{"compound": "Nb2K2Si3O12", "space_group": "C2/c", "method": "r2SCAN, of the electrons alone, at long wavelengths", "refractive index n": 1.833, "birefringence Δn": 0.015}
{"compound": "Pb3In", "space_group": "Pm-3m", "method": "anisotropic Eliashberg theory in PBEsol, with spin-orbit coupling", "anisotropic Migdal–Eliashberg critical temperature Tc with spin–orbit coupling (SOC) [K]": 7.8}
{"compound": "CuNaTe", "space_group": "P6_3/mmc", "method": "r2SCAN+rVV10", "εs": 11.5}
{"compound": "RhSi3As3", "space_group": "Cm", "method": "r2SCAN meta-GGA", "ε∞": 16.98}
{"compound": "Ga3In6Co2Ba", "space_group": "P6/mmm", "method": "r2SCAN meta-GGA", "magnetic moment [μ_B/atom]": 0.00}
{"compound": "AlZnNiSc", "space_group": "F-43m", "method": "r2SCAN meta-GGA", "formation energy per atom [eV atom⁻¹]": -0.50}
{"compound": "antiperovskite Ca3SbN", "method": "HSE06 hybrid DFT", "formation energy per atom [eV atom⁻¹]": -1.16}
{"compound": "RbGeBr3", "space_group": "Pna21", "method": "r2SCAN meta-GGA", "ε∞": 4.06}
{"compound": "Nb2O2IBr3", "space_group": "P1", "method": "r2SCAN+D4", "formation energy per atom [eV atom⁻¹]": -1.71}
{"compound": "zircon-type YAsO4", "system": "temperature: 300, grain: 20", "method": "r2SCAN meta-GGA", "maximum directional lattice thermal conductivity at 300 K from the Boltzmann transport equation with r2SCAN [W/(m K)]": 17.93, "Tr(κL)/3 of the isotopically pure material at 300 K (BTE, r2SCAN functional) [W/(m K)]": 13.41, "relative weight of four-phonon processes in the scattering of heat-conducting phonons at 300 K (r2SCAN Boltzmann transport) [%]": 5, "phonon mean free path at 50% cumulative lattice thermal conductivity at 300 K (BTE, r2SCAN) [nm]": 35.9}
{"compound": "Sn4Er4CaTe11", "space_group": "C2/m", "method": "r2SCAN meta-GGA", "remark": "4f moments left out", "magnetic moment [μ_B/atom]": 0.00}
{"compound": "Y8C3I10", "space_group": "C2/m", "method": "r2SCAN+rVV10", "volume per atom [Å³/atom]": 29.8}